DFT results

## bare Ru(0001) vs. a-Ta₂O₅ (4.7 OH/nm²), initial uptake of bis(ethylcyclopentadienyl)ruthenium after the inhibitor 3-hexyne (100 Pa; a layer with a one-molecule gap in each cell wherever it stays), P_prec = 10 Pa
transition-state theory on r2SCAN+rVV10 (no better than guessing on published processes) results
remark: this method missed its lab check on sticking probabilities; first steps on ideal surfaces, not a film's selectivity; one patch of a glass that a learned potential made; the limits are for a further step that takes 1 s or no time; the slab has a lower form; this approach missed its lab check on selectivity; uptake on Ru(0001) is rough
lower bound on the base-10 logarithm of the uptake rate on Ru(0001) relative to Ta₂O₅ at 150 °C: -4.3
upper bound for the uptake rate on Ru(0001) relative to that on Ta₂O₅, as log10, at 150 °C: 5.9